Computed values

Within HSE06, the O_i defect in monoclinic gallium(III) oxide (net spin 0 μB at charge 0 and 1 μB at charge -1, in a metastable form at charge 0) (remark: one charge is never the lowest (negative U); one vibration describes it poorly; the host also self-traps holes; such barriers missed their lab check, and real ones can be far lower) is found to have a classical capture barrier from the configuration-coordinate curves (hole capture at charge -1) of 0.21 eV. A surface Ge atom (bonded to 3 Ge, and to Mg of the adsorbate; 0.3 Å below the adsorbate-free surface's top heavy atom) beside intact adsorbed MgCp2 on pristine p(2×2)-reconstructed Ge(100) with buckled dimers (coverage 0.78 per nm²) was studied in PBEsol ΔSCF on r²SCAN+rVV10 geometries (remark: its lab check passed, but had no case like this; partly dissociated, with a bond stretched by over 18%; a 3p hole stands in for the 3d one), where its core-level Ge 3d5/2 binding energy (from the vacuum level of the adsorbate-free surface, calibrated to one measured line) equals 33.43 eV and its core-level Ge 3d5/2 binding-energy shift (relative to the substrate's own line) equals -0.39 eV. the reactant complex of the gas-phase reaction Si(CH3)2(N(CH3)2)2 + Si(OH)3(Si(OH)3) → Si(CH3)2(N(CH3)2)(Si(OH)3) + Si(OH)3(N(CH3)2) (singlet; second reactant: a molecular model of an oxygen vacancy, which is an Si-Si bond; surface modeled: silica) was studied in ωB97X-D3(BJ), where its Si-N distance (bond that the reaction breaks) equals 1.75 Å, its Si-N Mayer bond order (bond that the reaction breaks) equals 0.96, its Si-Si distance (bond that the reaction breaks) equals 2.33 Å, its Si-Si Mayer bond order (bond that the reaction breaks) equals 0.89, its Si-Si distance (bond that the reaction forms) equals 4.38 Å and its Si-Si Mayer bond order (bond that the reaction forms) equals 0.00. Within PBEsol, TiO2 (anatase, 16 f.u.) with Ti partially replaced by 1 Ga and 1 Sb (lowest arrangement found, stress-free, space group Pm) (remark: not checked against measurements) is found to have a lowest zone-center optical phonon (48-atom cell, no LO-TO splitting) of 65 cm-1 and a highest zone-center optical phonon (48-atom cell, no LO-TO splitting) of 822 cm-1. A Ga atom (bonded to 4 O; 1.79 Å from the defect) at an O vacancy (charge +2; the missing O was bonded to 2 Ga and 1 Zn; nearest metals Ga at 1.8 Å, Zn at 2.5 Å, Ga at 2.6 Å, Ga at 2.7 Å and Ga at 3.4 Å) in amorphous Ga-Zn oxide (Ga:Zn = 1:1) was studied in LAK on r²SCAN geometries (remark: such values missed their lab check; a learned potential made the glass; includes a lasting rearrangement of the glass), where its quadrupole coupling C_Q of ⁷¹Ga equals 24.0 MHz. Within PBEsol + non-self-consistent spin-orbit coupling on rescaled r²SCAN geometries, a suspended (100)-oriented film, 0.85 nm in thickness, of Mo2N (dimolybdenum nitride) (I4_1/amd, tetragonal) (4 atomic layers, 300 K, current along [010]) (remark: not checked against measurements) is found to have a ballistic conductance per width of 5.95 G₀/nm, a ballistic conductance per cross-sectional area of 0.546 ×10¹⁵ S/m², a ratio to the bulk's ballistic conductance per area of 0.580 and a ratio to the bulk's conductivity (at the same constant relaxation time) of 0.529. A Zn atom (bonded to 4 O at 1.90 to 2.05 Å) in amorphous mixed oxide of indium, gallium and zinc in the atomic proportions 2:1:3 (defect-free, quenched sample 6) was studied in HSE06 on r²SCAN geometries (remark: such values missed their lab check; a learned potential made the glass), where its quadrupole coupling C_Q of ⁶⁷Zn equals -21.4 MHz. a parallel-oriented BN bilayer during a lateral shift of its top layer from Ab Bc to Ab Ca stacking (under a vertical pressure of 8 GPa, sites lettered from the bottom, anions in capitals) was studied in rev-vdW-DF2 (remark: not checked against measurements), where its peak interlayer shear stress equals 840 MPa. Within ωB97X-D3(BJ), gaseous Si(OMe)3(Me-amd)⁺ (doublet, cation of: (N,N'-dimethylacetamidinato)trimethoxysilane) is found to have a Si-O distance (center to ligand) of 1.609 Å, a shortest Si-N distance (center to ligand) of 1.809 Å, a longest Si-N distance (center to ligand) of 3.986 Å, a N-Si-N angle of 16 degrees, a smallest N-Si-O angle of 96 degrees and a largest N-Si-O angle of 117 degrees. Within r²SCAN+rVV10, the band of the skeletal bend at CH bonded to two C and Ru (the lower in wavenumber of 2 such; one mode per cell) at the reacting site before the step C5H5* → C5H4* + H* (earlier: Cp is adsorbed alone) on Ru(0001) with no preadsorbed species (1.0 nm² cell) (remark: not checked against measurements) is found to have an infrared intensity (per cell, field normal to the surface) of 0.0 km/mol. perovskite SrZrO3 with 2 K for Sr and 1 O vacancy in 8 formula units (lowest arrangement found, stress-free, space group Pm) was studied in DD-PBE0 on r²SCAN+rVV10 geometries (remark: not checked against measurements), where its computed band gap equals 4.79 eV. the reactant complex of the gas-phase protolysis AlH(CH3)2 + CH3C(O)OH → Al(CH3C(O)O)(CH3)2 + H2 (singlet) was studied in ωB97X-D3(BJ), where its Al-H distance (bond that the reaction breaks) equals 1.67 Å, its Al-H Mayer bond order (bond that the reaction breaks) equals 0.72, its H-O distance (bond that the reaction breaks) equals 1.03 Å, its H-O Mayer bond order (bond that the reaction breaks) equals 0.77, its Al-O distance (bond that the reaction forms) equals 1.94 Å and its Al-O Mayer bond order (bond that the reaction forms) equals 0.52. The ligand transfer F* + AlCl3 → Cl* + AlFCl2, which hands Cl to a top In atom (originally bonded to 6 F) on (01-12) facet of InF3 (1.17 nm² cell) was studied in r²SCAN+rVV10, where its zero-point correction to the activation barrier (from the adsorbed state) equals -0.01 eV, its zero-point correction to the transition-state energy (relative to the separated reactants) equals 0.01 eV, its zero-point correction to the adsorption energy before reaction equals 0.01 eV and its zero-point correction to the reaction energy (from the separated reactants to the separated products) equals 0.01 eV. Within r²SCAN on HSE06 geometries, Ga_As-Ga_As in cubic gallium(III) arsenide (charge 0, spin 1, about Cs symmetry, nucleus: As with 4 Ga at 2.45 to 2.47 Å, 3.98 Å from the atom with the most spin) (remark: the ground state is unsure) is found to have a quadrupole coupling eQVzz/h of ⁷⁵As of -5.63 MHz and a net spin on the atom (in its Voronoi cell) of 0.052 electrons. An O atom (neighbours Ga at 1.79 Å (which has 3 O), Ga at 1.84 Å (5 O), Ga at 2.22 Å (5 O); 4.27 Å from the defect) at an O vacancy holding one H (charge 0; as H on metal; the missing O was bonded to 4 Ga; nearest metals Ga at 1.9 Å, Ga at 2.1 Å, Ga at 2.5 Å, Ga at 2.5 Å and Ga at 2.6 Å) in a-InGaO (In:Ga = 1:5) was studied in LAK on r²SCAN geometries (remark: a learned potential made the glass; it may ionize in a larger cell; this form is never the stable one in HSE06), where its net s spin on the atom (in its PAW sphere) equals 0.009 electrons and its net p spin on the atom (in its PAW sphere) equals 0.051 electrons. The ligand transfer F* + SOCl2 → Cl* + SOFCl, which hands Cl to a top Zn atom (originally bonded to 5 F) on (110) facet of ZnF2 (1.65 nm² cell) was studied in rev-vdW-DF2//r²SCAN+rVV10 (remark: not checked against measurements), where its energy of the most strongly bound state found (relative to the separated reactants) equals -1.08 eV and its reaction energy (from the most strongly bound state found to the separated products) equals 0.82 eV. Within r²SCAN, an O atom (bonded to 1 Ga and 2 Zn; 2.79 Å from the defect) at an O vacancy (charge 0; the missing O was bonded to 4 Zn; nearest metals Zn at 1.5 Å, Zn at 1.8 Å, Zn at 1.9 Å, Zn at 2.5 Å and Zn at 3.3 Å) in a-GaZnO (Ga:Zn = 1:5) (remark: not checked against measurements; a learned potential made the glass; with the core hole its sign may differ) is found to have an initial-state O 1s binding-energy shift (relative to its element's mean in the defect-free film) of 0.18 eV and an initial-state O 1s binding-energy shift (relative to the same atom without the defect) of 0.32 eV. Within HSE06, N on O's site near the interface of amorphous HfO2 on amorphous SiO2 (0.7 Å into the amorphous HfO2 from interface 1, at a site bonded to 1 Hf + 1 Si) (remark: one site in one model; a metastable level; this method missed its lab check) is found to have a vertical level above valence band of amorphous HfO2 (charge 0 to -1) of 3.18 eV, a relaxation energy after the vertical transition (charge 0 to -1) of 1.60 eV, a vertical level above valence band of amorphous HfO2 (charge -1 to 0) of 0.12 eV, a relaxation energy after the vertical transition (charge -1 to 0) of 1.47 eV and a mass-weighted displacement ΔQ between the charge states (0/-1) of 5.0 amu^½ Å. Within r²SCAN, the Zn_i defect in Nb4N3 (I4/mmm, tetragonal) is found to have a Bader charge of Zn of -0.89 e, a magnetic moment of Zn of 0 μB, a relaxation volume of 12.5 Å³ and a shortest Zn-Nb distance of 2.36 Å. Within r²SCAN + one-dimensional multiphonon theory with HSE06 coupling, H_i-Cl_C in 4H-silicon carbide (on the quasi-cubic site of C, net spin 1 μB at charge +1 and 0 μB at charge 0, in a metastable form at charge 0) (remark: depends on the cell's size; near or past the s-wave limit, so it only shows fast capture; such values missed their lab check badly, and real capture can be far faster) is found to have a direct multiphonon capture cross-section at 300 K (electron capture at charge +1) of 3.3e-13 cm². a single Zn adatom at an A step (with a square microfacet) of Co(0001) was studied in RPBE, where its distance to the nearest Co atom (at the step's foot) equals 2.54 Å, its Bader charge (at the step's foot) equals 0.13 e and its magnitude of its Hirshfeld spin moment (at the step's foot) equals 0.08 μB. an interstitial Be in p-OSG (SiCOH), CH3/Si = 2/3 (charge 0, mean over cells) was studied in HSE06 on r²SCAN geometries (remark: not checked against measurements; the glass is a bond-switching model; a saddle is unconfirmed; a lower path may be missing), where its barrier to migrate 10 Å from its lowest site equals 2.91 eV. Within HSE06, the Sr_Hf defect in HfZrO4 (HZO) (Pc, monoclinic) (net spin 2 μB at charge +2 and 1 μB at charge +1) (remark: the same atoms are lower as another defect; the host itself traps this carrier about as well) is found to have a transition level above valence band (+2/+1) of 0.61 eV and a transition level below conduction band (+2/+1) of 5.01 eV. La_Zr-Ge_Zr in baddeleyite (zirconium dioxide) (charge -1, atom: Ge with 6 O at 1.83 to 2.04 Å, part of the defect) was studied in r²SCAN, where its Bader charge of Ge (ground state) equals 2.49 e.